kagome Fe3Sn2 / r2SCAN / E_f 0.07 eV/atom
ZrNi6Ga6 (Immm) / r2SCAN / average atomic basin volume of zirconium from Bader analysis 14.0 Å^3 / average atomic basin volume of nickel from Bader analysis 12.2 Å^3 / average atomic basin volume of gallium from Bader analysis 13.7 Å^3
ScIr2Al (Fm-3m) / r2SCAN / wavelength of the dip in R(λ) 430 nm / reflectance at the local minimum of the reflection spectrum 29 %
Al2 Ge1 Te4 (I-4, No. 82) / r2SCAN+rVV10 / mean net atomic charge of Al from Bader analysis 1.98 e / mean net atomic charge of Ge from Bader analysis 0.48 e / mean net atomic charge of Te from Bader analysis -1.11 e
Rb8 Tl11 (R-3c, No. 167) / r2SCAN / spin contribution to the total magnetic moment with SOC 0.01 μB per formula unit
ZrW5Mo6 (Immm) / r2SCAN / ρλ along the worst axis 11.7 ×10⁻¹⁶ Ω m²
C17H14N2O (P-1, No. 2) / r2SCAN+rVV10 / electron effective mass at 3° from [111] 2.9 m₀ / electron effective mass at 7° from [11−1] 4.5 m₀ / electron effective mass at 16° from [1−10] 36 m₀
LiTiCoGe (F-43m) / r2SCAN / non-SOC r2SCAN band gap 1.41 eV
Cl5 Pt1 Ra1 (C2/c, No. 15) / r2SCAN+rVV10 / electron density-of-states effective mass 1.8 m₀ / effective density of states in the conduction band at 300 K 6.2e+19 per cm³ / CB1–CB2 separation within the CBM spin channel 0.00 eV / mh* 0.10 m₀ / hole DOS effective mass 2.5 m₀ / NV (300 K) 9.6e+19 per cm³
antiperovskite Fe3SnN (Pm-3m, No. 221) / r2SCAN / bare Drude plasma energy 3.59 eV / energy of the lowest plasmon mode 15.99 eV / αs (opaque sample) 43 % / visible transmittance T_vis at a film thickness of 10 nm 20 % / mean imaginary part of the interband dielectric function from 800 to 2500 nm 32
BaInIO6 (P312) / r2SCAN / Vzz at the Ba nucleus -10.2 ×10²¹ V/m² / EFG asymmetry parameter η at the Ba site 0.00 / magnitude of e²qQ/h at the Ba site 58.3 MHz / highest ν_NQR(Ba) 29.1 MHz / Vzz at the In nucleus 7.55 ×10²¹ V/m² / EFG asymmetry parameter η at the In site 0.00
Pd2ZrAl (P63/mmc) / r2SCAN / absorption cross section per unit volume of a small sphere in water from 400 to 700 nm 12 μm²/μm³ / absorption cross section per unit volume of a small sphere in water from 700 to 1350 nm 9.5 μm²/μm³